Computed values

According to r2SCAN, the cubic MnMoNbTa(110) surface [F-43m] (film 11.0 angstroms in thickness) has a D(E) averaged from about 0.2 eV below to about 0.2 eV above E_F of 0.671 states/eV per atom, a spin polarisation of the electronic states near the Fermi level of -21.75 % and a largest atomic spin magnetic moment of 3.623 μB.

At the HSE06 level, Mn3Re3Cd2Ge4 [Cmmm] shows a formation energy from the elements of 0.2 eV per atom.

According to PET-MAD-S 1.6 (machine-learned potential), orthorhombic IrZr [Cmcm] has a formation energy from the elements of -1.0 eV per atom.

At the HSEsol+SOC level, the tetragonal HgS(100) surface [P4_2/mnm] (film 14.3 angstroms in thickness) shows a CBM depth below vacuum of 5.1 eV.

At the HSE06+D3(BJ) level, Ga substituting for Hg in CdHg2S3 [C2] (1 in 8) shows a calculated largest eigenvalue gap in the neighborhood of the Fermi level of 1.272 eV and a calculated energy gap between occupied and unoccupied states of 0.000 eV.

According to LDA, TiPo [P63/mmc] has a D(E) averaged from about 0.4 eV below to about 0.4 eV above E_F of 0.937 states/eV per atom.

At the r2SCAN level, a Ni substitutional on Li in ilmenite-type LiNbO3 (sublattice concentration 1/8) shows a unit-cell parameter a of 5.203 Å, a unit cell dimension c of 14.16 Å, an average of the 6 shortest interatomic distances from the doping site of 2.121 Å and a change in average atomic volume of -0.672 %.

At the rMS-RPBEl level, monoclinic CdSbTl3 [P2_1/m] (remark: doubtful: it includes the strain energy of another functional's geometry) shows a formation energy from the elements of 0.1 eV per atom.

According to HISS, a free-standing 2D crystal of orthorhombic ClScSe [Pmmn] (2-layer slab) has a calculated energy band gap of 2.8 eV.

According to HSE06, a (110)-cut slab of RuV4W (approximately 8 Å thick, with Fe on the outermost Ru sites) has a calculated energy band gap of 0.0 eV.

At the HSE12s level, the orthorhombic IrNi5Zn6(010) surface [Cmmm] (film 6.1 angstroms in thickness) (remark: doubtful: it includes the strain energy of another functional's geometry) shows a surface energy γ of 1.6 J/m^2.

According to TM, a Ru substitutional on Ta in 1T-S2Ta (25% Ru doping) has a D(E) averaged from about 0.4 eV below to about 0.4 eV above E_F of 0.290 states/eV per atom.

At the PBEsol level, the orthorhombic MgO2Zn(100) surface [Pmmn] (film 6.0 angstroms in thickness) shows a calculated energy band gap of 0.9 eV. Measurements on Mg0.5Zn0.5O (alloy) find a band gap of 4.5 eV (film, metastable solid solution).

At the LDA level, a neutral Sb-on-P antisite defect (site 4 of 4) in monoclinic Ga5P4Sb [Cm] (30-atom cell, chemical potentials of the pure elements) (remark: doubtful: it includes the strain energy of another functional's geometry) shows an energy of formation of 0.5 eV.

At the PBEsol level, the tetragonal CuNiSi2Y(100) surface [I-4m2] (film 9.8 angstroms in thickness) shows a surface energy γ of 2.0 J/m^2.

According to PBEsol, tetragonal CoFeMn14 [P4/mmm] (remark: doubtful) has a unit-cell parameter a of 4.942 Å and a unit cell dimension c of 6.882 Å.

At the PBEsol level, the tetragonal C2NbTa(101) surface [I4_1/amd] (film 11.9 angstroms in thickness) shows a vacuum work function of 3.8 eV.

At the HSE06 level, Ca2ZnGa6 [C2/m] shows a calculated energy band gap of 0.0 eV.

According to r2SCAN, the tetragonal RuV8(101) surface [I4/mmm] (film 11.2 angstroms in thickness) has a surface energy γ of 3.0 J/m^2.

According to PBEsol, an Er substitutional on Sr (8-fold site) in orthorhombic HfO3Sr [Cmcm] (12.5% Er doping) (remark: doubtful) has a net spin magnetisation per cell of 2.259 μB and a largest atomic spin magnetic moment of 2.261 μB.

At the PBEsol level, LaPdCuSn2 [P21/m] shows a formation energy from the elements of -0.7 eV per atom.

At the r²SCAN+D3(BJ) level, the layered hexagonal MgMoN2(11-20) surface (film 7.2 angstroms in thickness) shows a surface energy γ of 3.8 J/m^2.

At the PBEsol level, the orthorhombic Ir2Ni(001) surface [Immm] (film 11.7 angstroms in thickness) shows a vacuum work function of 4.8 eV.

At the HSE06 level, Ag substituting for Pd in Be12Pd [I4/mmm] (1 in 4) shows a D(E) averaged from about 0.4 eV below to about 0.4 eV above E_F of 0.146 states/eV per atom.